Computed values

Crystal, Symmetry, Functional, Remark, net spin moment [μB per atom]
double perovskite Ca2MnReO6, -, r²SCAN+U, the magnetic order is undecided, 0.40
trigonal Y2MgS3, #164, r²SCAN, -, 0.00
CaGeF6, Fm-3m, r²SCAN, -, 0.00
monoclinic CuSn2As3, #9, GGA-PBEsol, -, 0.00
monoclinic AgZnGaSe3, #8, r²SCAN+rVV10, -, 0.00
orthorhombic SrRh3As2, #74, r²SCAN, -, 0.00
zinc-blende CdTe, #216, r²SCAN+rVV10, -, 0.00
ThPd4, P4/m, r²SCAN, -, 0.00
tetragonal Hf2PdH2, #139, r²SCAN, -, 0.00
Sc3AsTe3, I4132, r²SCAN, -, 0.00
tetragonal BaLa2PtO5, #127, r²SCAN, -, 0.00
monoclinic Cr2Ta2O11, #11, r²SCAN+U, -, 0.00
hexagonal Sc6Bi5Te, #189, r²SCAN, -, 0.00
trigonal Pb2Se3, #164, optB86b-vdW, -, 0.00
tetragonal Ti2CO, #141, r²SCAN, -, 0.00
marcasite-type RuN2, -, r²SCAN, -, 0.00
hexagonal Sc6NiTe2, #189, r²SCAN+rVV10, -, 0.07
tetragonal Li2MgF4, #91, r²SCAN+rVV10, -, 0.00
orthorhombic BaMg2F6, #62, r²SCAN, -, 0.00
rhombohedral Sc2SnTe4, #166, r²SCAN+rVV10, -, 0.00
Li2HfP2, P-3m1, r²SCAN+rVV10, -, 0.00
tetragonal AgIn3As2Te2, #115, HSE, -, 0.00
tetragonal Pt2CuAl, #123, r²SCAN, -, 0.00
orthorhombic Zr6Tc5Pt, #71, r²SCAN, -, 0.00
rhombohedral Sr2ZnTeO6, #148, r²SCAN+U, -, 0.00
hexagonal Sc3Fe7B2, #194, r²SCAN, -, 1.06
orthorhombic ThCu6Al6, #71, r²SCAN, -, 0.00
TaNbSe3, P21/m, r²SCAN+rVV10, -, 0.00
monoclinic BeGeAsP, #9, r²SCAN, -, 0.00
tetragonal In11S16, #115, r²SCAN, -, 0.00
cubic Sr3BiO, #221, r²SCAN+rVV10, -, 0.00
monoclinic HoRuSi2, #11, r²SCAN, 4f moments left out, 0.00